Computed values

With r²SCAN, we obtain for La4MnZn (space group C2/m) a net magnetic moment of 0.00 μB/atom.
Calculations on the neptunium arsenide NpAs (space group Fm3̄m) with r²SCAN yield a net magnetic moment of 1.98 μB/atom.
With r²SCAN, we obtain for intermetallic Sr₈CuIn₂ (space group C2/m) a net magnetic moment of 0.00 μB/atom.
Calculations on Ba₆I₃IrS₂ (space group C2/m) with r2SCAN+rVV10 yield a net magnetic moment of 0.00 μB/atom.
Calculations on the cesium mercury nitride CsHgN (space group C2/m) with r2SCAN+rVV10 yield a net magnetic moment of 0.00 μB/atom.
With r²SCAN, we obtain for intermetallic Sc₈CoCu₂ (space group P1̄) a net magnetic moment of 0.00 μB/atom.
Calculations on the sodium chromium fluoride Na₂CrF₈ (space group C2/m) with r²SCAN yield a net magnetic moment of 0.00 μB/atom.
With r2SCAN+rVV10, we obtain for the barium zirconium phosphide BaZrP (space group P4/nmm) a net magnetic moment of 0.00 μB/atom.
With r²SCAN, we obtain for Sr5In2As (space group I4/mcm) a net magnetic moment of 0.00 μB/atom.
Calculations on the cesium nickel oxide Cs₄Ni₃O₆ (space group P1̄) with r2SCAN+U yield a net magnetic moment of 0.15 μB/atom.
Calculations on Cs4RuO5 (space group C2) with r²SCAN yield a net magnetic moment of 0.00 μB/atom.
Calculations on intermetallic BaSrNiIr (space group R3m) with r2SCAN+rVV10 yield a net magnetic moment of 0.00 μB/atom.
With r²SCAN, we obtain for the thallium chromium titanium sulfide Tl₃CrTi₂S₆ (space group C2/m) a net magnetic moment of 0.00 μB/atom.
Calculations on Ti4Ni2O (space group Fd-3m) with PBEsol (remark: in its own antiferromagnetic order) yield a net magnetic moment of 0.00 μB/atom.
Calculations on ordered LaGa₀.₇₅Al₀.₂₅ (space group Pmm2) with r²SCAN yield a net magnetic moment of 0.00 μB/atom.
With r²SCAN, we obtain for intermetallic NiRhPd₆ (space group P4/mmm) a net magnetic moment of 0.57 μB/atom.